DFT results

Ga5AgSe4S4 (P-42m, tetragonal), at 600 K / DFT-r2SCAN / lattice thermal conductivity (kL) 1.4 W/(m·K) / isotope-pure lattice thermal conductivity (LTC) 1.4 W/(m·K) / lattice thermal conductivity including grain-boundary scattering (100 nm grains) 1.1 W/(m·K) / lattice thermal diffusivity 0.80 mm²/s / isochoric volumetric heat capacity 1.73 MJ/(m³ K) / heat-capacity-weighted relative anharmonic linewidth (% of phonon frequency) 3.7
MnCs2Te2 (Ibam, orthorhombic) / r2SCAN+rVV10 / nearest-neighbour bond length d(Mn–Te) 2.75 Å / nearest-neighbour bond length d(Cs–Te) 3.80 Å
In2Zn2S5 (P63mc, hexagonal), at 600 K / r2SCAN+rVV10 / lattice thermal conductivity (kL) 1.6 W/(m·K) / isotope-pure lattice thermal conductivity (LTC) 1.6 W/(m·K) / lattice thermal conductivity including grain-boundary scattering (100 nm grains) 1.3 W/(m·K) / lattice thermal diffusivity 0.88 mm²/s / isochoric volumetric heat capacity 1.86 MJ/(m³ K) / heat-capacity-weighted relative anharmonic linewidth (% of phonon frequency) 7.9
NiO2 (R-3m, rhombohedral), at 600 K / r2SCAN+U+rVV10 / κL ∥ a (within one 100 nm grain) 98 W/(m·K) / intragranular κ_lat along the b axis (grain size 100 nm) 98 W/(m·K) / lattice contribution to the thermal conductivity along c within one grain of size 100 nm 1.5 W/(m·K)